Calculated properties

ScZrNi2Sb2 in I-42d by r²SCAN => resistivity × MFP, worst axis 20.6 ×10⁻¹⁶ Ω m²
BaPt3Al2 in P6/mmm by r²SCAN => resistivity × MFP, worst axis 24.1 ×10⁻¹⁶ Ω m²
CaSr11 in P4/mmm, No. 123 by r²SCAN => resistivity × MFP, worst axis 35.4 ×10⁻¹⁶ Ω m², degree of spin polarization of the current 13 %
CdPt5As in P4/mmm, No. 123 by r²SCAN => resistivity × MFP, worst axis 15.7 ×10⁻¹⁶ Ω m²